Computed values

| compound | symmetry | system | functional | remark | result |
|---|---|---|---|---|---|
| SrNi4Sn2 (1 0 1) | I4/mcm | 5.5 Å film | HSE06 hybrid DFT | doubtful: it includes the strain energy of another functional's geometry | surface energy 1.19 J/m2 |
| MnCoSi2 | C2/m | - | MACE-MPA-0 (machine-learned potential) | - | elastic constant C44 121.7 GPa; Poisson's ratio (Hill average) 0.337; longitudinal speed of sound in a polycrystal 7.501 km/s; transverse speed of sound in a polycrystal 3.719 km/s; elastic Debye temperature 569.2 K |
| La2CoPt3Ge4 | C222 | rhodium-for-platinum substitution (4-fold site), 1 in 9 | DFT (PBEsol) | - | substitution energy 0.15 eV |
| Ti5In2Bi | I4/mmm | - | TASK | - | density of states within about 0.4 eV of the Fermi level 0.745 states/eV per atom |
| RaPdO3 | P63mc | neutral radium vacancy, 30-atom cell, from the pure elements | r2SCAN meta-GGA | - | defect formation energy 9.04 eV |
| PtN2 | Pa-3 | Cl substituting for Pt, 1 in 8 | r2SCAN meta-GGA | - | lattice constant a 4.900 Å; mean distance from the doped site to its 6 nearest neighbours 2.307 Å; change in volume per atom 4.557 % |
| InSnSb (11-20) | R3m | 4.2 Å film | DFT-LDA | doubtful | density of states within about 0.2 eV of the Fermi level 0.425 states/eV per atom |
| ordered In0.8Ga0.2P0.8As0.2 | Imm2 | - | DFT (PBEsol) | - | mean electron mass 0.04 m_e |
| CdTe (1 0 0) | Pnma | 14.1 Å film | HSE06 hybrid DFT | - | surface energy 0.10 J/m2 |
| ordered SrNi2Mg2.5Zn0.5 | Cmmm | - | DFT (PBEsol) | - | calculated band gap 0.00 eV |
| CaMgBi (1 0 0) | I4/mmm | 6.8 Å film | v2-sregTM | doubtful | density of states within about 0.2 eV of the Fermi level 0.450 states/eV per atom |
| AgAl | P4/mmm | (100) surface, 12.8 Å film | HISS | - | work function 4.12 eV |
| TiNb3CN3 | R3m | - | DFT (PBEsol) | - | volume 10.4 Å³/atom |
| LaIrAs2 (11-20) | R-3m | 10.2 Å film | r2SCAN+SOC | doubtful: it includes the strain energy of another functional's geometry | surface energy 1.20 J/m2 |
| Ba2Rh | P-3m1 | - | r2SCAN+SOC | - | density of states within about 0.4 eV of the Fermi level 0.605 states/eV per atom |
| Mg4ZnCdO6 | C2 | - | DFT (PBEsol) | - | mean electron mass 0.27 m_e |
| ordered Cs0.2Rb0.8Br | I4/mmm | - | r2SCAN meta-GGA | - | mean electron mass 0.39 m_e |
| La2Ir3PdAl4 | P-4m2 | cadmium-for-palladium substitution, 1 in 4 | r2SCAN+SOC | doubtful: it includes the strain energy of another functional's geometry | substitution energy 2.00 eV |
| ordered Hf0.5Zr0.5NbSi (1 0 0) | I4mm | 3.8 Å film | HSE06 hybrid DFT | - | calculated band gap 0.00 eV |
| ordered InP0.4As0.4Sb0.2 (0 1 0) | Cm | 6.5 Å film | HSE06 hybrid DFT | - | mean distance to the nearest neighbour 2.589 Å; distance between the film's outermost nuclei 5.165 Å; shortest distance between two atoms 2.514 Å |
| Ca2ZnGa6 (1 1 0) | C2/m | 5.0 Å film | HSE06 hybrid DFT | - | work function 2.77 eV |
| AuCu3Al2 (0 0 1) | I41/amd | 5.7 Å film | HSE12s | doubtful | density of states within about 0.2 eV of the Fermi level 0.216 states/eV per atom |
| MgCd2STe2 (11-20) | P3m1 | 11.0 Å film | r2SCAN meta-GGA | - | calculated band gap 1.95 eV |
| HfCuAl2 | P4/mmm | neutral Cu vacancy, 32-atom cell | r2SCAN+SOC | - | density of states within about 0.4 eV of the Fermi level 0.367 states/eV per atom |
| CrAlF6 | R-3 | - | DFT (PBEsol) | - | net moment 0.38 μB/atom |
| Na2In2SiS6 | Cc | neutral sodium vacancy (5-fold site), 44-atom cell, from the pure elements | HSE06 hybrid DFT | - | defect formation energy 3.99 eV |
| CoNiIr2 | P4/mmm | - | RPA@PBEsol | doubtful: it includes the strain energy of another functional's geometry | energy of mixing from CoIr3 and CoNi3 in the Pm-3m structure 43.51 meV/atom |
| PbCd5S6 | Pm | neutral sulfur self-interstitial, 24-atom cell | HSE06 hybrid DFT | - | calculated widest gap near the Fermi level 1.665 eV; calculated gap between filled and empty levels 1.665 eV |
| Hf2RuAl3 | R-3m | neutral aluminum on the ruthenium site, 24-atom cell, from the pure elements | DFT (PBEsol) | - | defect formation energy 0.62 eV |
| CsVS2O8 | P-3 | neutral lithium in an interstitial position, 36-atom cell | r2SCAN meta-GGA | - | largest shift of a host atom 0.059 Å |
| MgCd2Zn3S6 (10-10) | P31m | 17.6 Å film | r2SCAN meta-GGA | - | calculated band gap 2.64 eV |
| Rb2OsF2Br4 | C2/m | oxygen-for-fluorine substitution, 1 in 8 | DFT (PBEsol) | - | net spin moment of the cell 7 μB; largest spin moment on one atom 1.065 μB |